Computed values

crystal  symmetry  case  theory  remark  result
an antiparallel bilayer of SnSe2 on ZrSe2 in AbC AcB stacking  -  sites lettered from the bottom, anions in capitals, strained to a common lattice  rev-vdW-DF2  not checked against measurements; sensitive to the choice of valence shells  vertical distance between the nearest atomic planes of adjacent layers 2.989 Å
W monomer at a close-packed step on Cu(100)  -  -  GGA-PBEsol  the same calculation in r2SCAN+rVV10 missed its lab check on metal adatoms; the adatom is metastable, as it's lower once it enters or rearranges the surface; functionals disagree on its spin  step-foot adsorption energy, E_ads = E(slab+atom) − E(slab) − E(atom) -5.001 eV
a-SiO2 (4.1 OH/nm²)  -  dichlorodimethylsilane adsorbed, 1.45 nm² supercell  transition-state theory on r2SCAN+rVV10  not checked against measurements; one patch of a glass that a learned potential made; the slab has a lower form  Arrhenius parameter Ea of molecular desorption at 250 °C 0.67 eV; log10(A_des / s⁻¹) for molecular desorption at 250 °C 16.3; log10 of the first-order rate constant for molecular desorption in s⁻¹ at 150 °C 8.3; log10 of the first-order rate constant for molecular desorption in s⁻¹ at 250 °C 9.8; log10 of the first-order rate constant for molecular desorption in s⁻¹ at 350 °C 10.9; log10 of the first-order rate constant for molecular desorption in s⁻¹ at 450 °C 11.6
Si(100)-(2×1), with one H on each dimer atom  -  band of the bend of SiH bonded to three Si (4 modes per cell) at the reacting site before the step Si-H* + HfBr4 → Si-HfBr3* + HBr, 1.2 nm² cell  GGA-PBEsol  -  intensity-weighted band center in the harmonic approximation 583 cm^-1
monoclinic InGaZnO4  P2/m  Al_Ga defect, ordered cations, ground-state configuration in each charge state  HSE  not checked against measurements  lowest principal value of the force dipole tensor at defect charge q = 0 (positive when it dilates the crystal) -4.2 eV; median of the three elastic dipole tensor eigenvalues for the defect with charge 0 (positive when the crystal tends to expand) -3.7 eV; largest eigenvalue of the defect force-dipole tensor at charge 0 (positive when the defect expands the lattice) -3.5 eV
Zr-substituted R3m InGaZnO4 (In-site fraction 6.25%, dopant density 7.7×10²⁰ cm⁻³)  -  Ga and Zn on separate crystal planes, periodically arranged neutral dopants, cell fixed to the undoped r2SCAN one, spin-orbit interaction omitted  r²SCAN  the same calculation in HSE06 missed its lab check  computed host band gap change from the same number of free electrons alone (jellium countercharge, no dopant atoms) -0.001 eV; increase in the optical gap ΔEg,opt (undoped host, equal electron density in jellium) 1.007 eV; optical effective mass of the undoped host with the same number of electrons added in a jellium background 0.390 m_0; unscreened ħω_p (undoped host, same electron count, jellium background) 1.65 eV
the gas-phase dissociation SiH3(Me-amd)⁺ (rearranged) → SiH2(Me-amd) + H⁺  -  Me-amd: N,N'-dimethylacetamidinato  ωB97M-V//ωB97X-D3(BJ)  not checked against measurements  0 K dissociation energy 10.09 eV
the gas-phase dissociative electron attachment e⁻ + CH3CHFCH3 → CH3CHF + CH3⁻  -  parent molecule: 2-fluoropropane  ωB97M-V//ωB97X-D3(BJ)  not checked against measurements  thermodynamic threshold energy at 0 K 3.84 eV
gas-phase reaction TaH3Cp2 → TaH2Cp2 + H  -  -  rev-vdW-DF2//PBE0-D3(BJ)  not checked against measurements  298 K enthalpy of reaction 275.8 kJ mol⁻¹
CO* dissociation to C* and O* on Rh(111) at a precoverage of 9.9 CO nm⁻²  -  surface cell area 1.01 nm²  r2SCAN+rVV10//rev-vdW-DF2  the same calculation in rev-vdW-DF2 missed its lab check on clean surfaces' barriers; the slab's lower magnetic state isn't used  forward barrier Ea,fwd, referenced to the adsorbed reactant 3.50 eV; reverse reaction barrier with respect to separately adsorbed products 1.94 eV; transition-state level on the energy profile, with the gas-phase reactant as zero 1.73 eV; difference in gas-referenced transition-state energy between the covered and clean surfaces (covered − clean) 1.21 eV
rhombohedral YOF  R-3m  S on O's site  r2SCAN with HSE06 band edges  an unsure finite-size correction; the host's gap may be too narrow  transition level ε(6+/4+) measured from the VBM 1.31 eV; transition level ε(6+/4+) measured down from the CBM 5.33 eV; transition level ε(4+/2+) measured from the VBM 1.32 eV; transition level ε(4+/2+) measured down from the CBM 5.32 eV
GaAs  F-43m  ordered alloy with phosphorus at a site fraction x = 1/4 on the arsenic sublattice, P-43m Ga4As3P cell, zero net charge, (111)[11-2] shear deformation with all other strains free to relax  r²SCAN  -  relative volume change at 42% shear strain -4.7 %; relative volume change at 45.5% shear strain -5.6 %; relative volume change at 49% shear strain -6.7 %
amorphous 4:1:1 indium-gallium-zinc oxide  -  O atom (bonded to 3 In and 1 Zn; 3.79 Å from the defect) at an O vacancy holding one H (charge -1; as H on metal; the missing O was bonded to 2 In, 1 Ga and 1 Zn; nearest metals Zn at 1.8 Å, In at 1.8 Å, Zn at 2.5 Å, In at 2.7 Å and In at 3.5 Å)  r²SCAN  such values missed their lab check; a learned potential made the glass; it may ionize in a larger cell; metals trap two of the electrons, and in HSE06 such forms are almost never as stable as charge +1; the sign means little, as η is near 1  ¹⁷O C_Q 2.85 MHz; quadrupolar asymmetry parameter ηQ 0.93
O/TiN(111) (1 ML in bulk-continuation N sites, 1/3 of the O present as OH)  -  intact adsorbed HfI4, adsorbate coverage of 1.08 per nm²  r2SCAN on r2SCAN+rVV10 geometries  an idealized termination  electron work function (EWF) with adsorbate 5.47 eV
HBr-induced splitting of Ga(OH)2(H2O)-NH2 (GaN model cluster) at its Ga–N bond under aqueous conditions  -  reactants plus 3 explicit H2O, preformed etchant complex conc. 1 M, incoming group attaches to the metal first  ωB97M-V/C-PCM//B3LYP-D4  this method missed its lab check; the change with temperature is unreliable; the metal has fewer neighbors than in many solids, so may react far more easily than its film; the metal may hold too few waters; ωB97M-V's barriers on metals are below measured ones  base-10 logarithm of the per-bond Eyring rate in s⁻¹ at 80 °C and a pre-associated etchant concentration of 1 mol L⁻¹ 7.8
F-terminated bixbyite Y2O3(111) (3.1 F nm⁻²)  -  reaction Y(hfac)3* → Y vacancy + Y(hfac)3(g) at a top Y atom (originally bonded to 3 O and 3 F), 1.94 nm² surface cell  HSE06-D3(BJ)//r2SCAN+rVV10  not checked against measurements; a state may be metastable  energy cost of releasing the etch product from the surface into the gas phase 5.71 eV
regular Al-O bond near the interface of amorphous Al2O3 on bixbyite In2O3(001)  -  0.4 Å into the amorphous Al2O3 from interface 1, total charge 0, reaction: Al-O + H2O → Al-OH + H-O  r2SCAN+rVV10 + transition-state theory with a kT/h prefactor  one path at one site in one model; the bonds that change differ from those named; not checked against measurements  common logarithm of the forward rate coefficient in s⁻¹, with zero-point correction, at 125 °C -1.7; common logarithm of the forward rate coefficient in s⁻¹, with zero-point correction, at 400 °C 4.5; log10(k_rev/s⁻¹) with zero-point energy correction at 125 °C 2.1; log10(k_rev/s⁻¹) with zero-point energy correction at 400 °C 6.7
wurtzite GaN  P63mc  Al_Ga-N_i associate, charge -1, C1 symmetry, local vibrational mode: the 5th highest of 8, in a phonon gap  r²SCAN  its lab check passed, but had no case like this  harmonic vibrational frequency 429 cm^-1; harmonic LVM frequency (defect nitrogen as ¹⁵N instead of ¹⁴N) 427 cm^-1; harmonic vibrational wavenumber after ¹⁴N → ¹⁵N isotopic substitution of one N atom 1.49 Å from the defect's N 425 cm^-1
oxygen vacancy (V_O) close to the interface between amorphous ZrO2 and amorphous Al2O3  -  0.1 Å into the amorphous Al2O3 from interface 1, total charge +1, reaction: H in the O vacancy → the vacancy + H on a nearby anion  HSE06 + transition-state theory with a kT/h prefactor  one path at one site in one model; an end point may not be fully relaxed; not checked against measurements  log10(k_rev/s⁻¹) with zero-point energy correction at 125 °C 6.7; log10(k_rev/s⁻¹) with zero-point energy correction at 400 °C 9.5
H-passivated 4H-SiC(0001)  -  reaction SiH2Cl2(g) + H* → SiH2Cl* + HCl(g) (exchange with a surface group; the two bonds swap partners) at a surface Si atom, 0.98 nm² surface cell  ωB97M-V//r2SCAN+rVV10 with a CCSD(T) cluster correction  not checked against measurements  surface reaction barrier from the adsorbed reactant, E_act 3.35 eV; ETS − E(separated reactants) 3.10 eV; reverse barrier from the adsorbed products 2.28 eV; overall reaction barrier, maximum energy rise from any state to a subsequent state, including product desorption 3.35 eV
gaseous Co(CO)(NO)(CNMe)  -  name: carbonyl(methyl isocyanide)(nitrosyl)cobalt  ωB97M-V without VV10//ωB97X-D3(BJ)  spin-contaminated  permanent dipole moment 7.34 D
orthorhombic Pt5Ga3  Cmmm  crystal structure from r2SCAN, cell edges c, a, b in order of increasing length  r2SCAN + Boltzmann transport with a constant mean free path  this method missed its lab check; the lattice has imaginary phonons at 295 K in one or more functionals; so anisotropic that a polycrystal's value can lie far from the mean  ordinary Hall coefficient for B ∥ a and ωcτ ≪ 1 at 295 K (RH < 0 for electrons) -3.67 ×10⁻¹⁰ m³/C; ordinary Hall coefficient for B ∥ b and ωcτ ≪ 1 at 295 K (RH < 0 for electrons) -2.85 ×10⁻¹⁰ m³/C; ordinary Hall coefficient R0 in the low-field limit (T = 295 K, H ∥ c, negative for electrons) -2.05 ×10⁻¹⁰ m³/C; directional mean of the ordinary Hall coefficient for ωcτ ≪ 1 at 295 K (RH < 0 for electrons) -2.85 ×10⁻¹⁰ m³/C
corundum (Al2O3)  -  Ir_Al defect, M_tot = 2 μ_B at q = -2, M_tot = 1 μ_B at q = -3  DD-r2SCAN  one charge is never the lowest (negative U); the spin is unsure; one vibration describes it poorly; such values missed their lab check  mean number of phonons emitted (Huang–Rhys factor) on relaxing in charge state -2 from the charge -3 geometry 100; effective vibrational energy ħΩ of the charge -2 state along the -2/-3 configuration coordinate 23 meV; effective vibrational energy ħΩ of the charge -3 state along the -2/-3 configuration coordinate 33 meV; emission FWHM at 0 K for hole capture in charge state -3 0.58 eV
zinc-blende-type Al0.75Sc0.25N alloyed with Ca and Hf at cation fractions of 2.08% and 2.08%, respectively  -  no applied stress, one SQS realization with cell contents Al34Sc12HfCaN48  HSE06 on r2SCAN+rVV10 geometries  not checked against measurements  energy difference from the wurtzite phase, E − E_wurtzite 119.5 meV per formula unit
an isolated pair of neutral Co and Zn atoms  -  lowest electronic state found, relative to the separate atoms  scalar-relativistic r2SCAN  not checked against measurements; r2SCAN's free Co atom has a configuration that isn't the lowest in CCSD(T)  V(r = 1.5 Å) 8.327 eV; V(r = 1.6 Å) 4.895 eV; V(r = 1.8 Å) 1.224 eV; V(r = 2 Å) -0.255 eV; V(r = 2.2 Å) -0.752 eV
gas-phase ligand exchange Al(N(CH3)2)3 + Al(CH3)3 → Al(N(CH3)2)2(CH3) + Al(N(CH3)2)(CH3)2  -  -  PW6B95-D3(BJ)//ωB97X-D3(BJ)  not checked against measurements  H(products) − H(reactants) at 298 K -17.6 kJ mol⁻¹
the gas-phase dissociative ionization e⁻ + Ru(OMe) → Ru + OCH3⁺ (rearranged) + 2 e⁻  -  -  PBE0-D3(BJ)//ωB97X-D3(BJ)  not checked against measurements; an atom's spin-orbit lowering may be too small  thermodynamic threshold energy at 0 K 10.00 eV
orthorhombic RhSi  Pnma  O bound to the Rh vacancy, O adjacent to 3 Si, relative to the defect-free crystal and gas-phase O2, pure Rh as reservoir for the removed Rh  r²SCAN  not checked against measurements  heat of solution without zero-point correction 0.27 eV; ZPE-corrected solution energy 0.31 eV
the gas-phase reaction Sn(NEt2)2 → SnH(NEt2) + EtN=CHMe  -  -  CCSD(T)//PBE0-D3(BJ)  not checked against measurements  enthalpy of activation at 298 K (one step) 121.5 kJ mol⁻¹
GdScO3 in its perovskite form  -  (001) layer biaxially strained by -2%, P21/m space group, pseudocubic a axis no longer than b  LDA  not checked against measurements  a 3.826 Å; length of lattice vector b 3.826 Å; unit-cell dimension c 3.981 Å; V/f.u. 58.19 Å³; average inter-octahedral bond angle at the shared anions 141.1 deg; largest deviation of α, β or γ from 90° 3.0 deg
NH2/NH-terminated amorphous Si3N4 (4.3 NH2/nm², 4.3 NH/nm²)  -  reaction Mo(CO)6 → MoC6O6(NH2)* (in which the surface's Si-N bond parts, with what it took from the surface in brackets) at a full inhibitor layer of HCOOH (bound by HCOOH + NH2* → CHO2* + NH3; 4.3 per nm²), less one molecule per cell,, 1.16 nm² supercell, gas pressure 10 Pa  transition-state theory on ωB97M-V//r2SCAN+rVV10  not checked against measurements; an unconfirmed saddle; its edge-sharing tetrahedra may be unusually reactive; one patch of a glass that a learned potential made; the slab has a lower form; with estimated vibrations  log10 of the first-order rate constant for reaction of the adsorbed species, in s⁻¹, at 250 °C -4.6
wurtzite AlN with La on 16.7% of the cation sites  -  (0001) film at +3% biaxial strain, one quasi-random Al40La8N48 cell, single domain  r2SCAN+rVV10  this method missed its lab check  out-of-plane d33,f of a substrate-clamped film 6.41 pm/V